LDA run on In3P2As (Imm2) (remark: doubtful: it includes the strain energy of another functional's geometry) finished: heat of formation = -0.2 eV/atom
PBE+U run on CoMn₂B₂O₆ (Pnnm, no. 58) finished: heat of formation = -2.3 eV/atom